When the band of the bend of GeH bonded to three Ge (2 modes per cell) at the reacting site before the step I* + H* → HI(g) (at facing atoms of two dimer rows (Ge-I and Ge-H)) on otherwise unpassivated Ge(001)-2×1 surface (cell covering 2.6 square nanometres) is calculated with r2SCAN+rVV10, the intensity-weighted harmonic frequency ΣI_iω_i/ΣI_i is 545 cm^-1 and the ω_harm (D in place of H) is 388 cm^-1.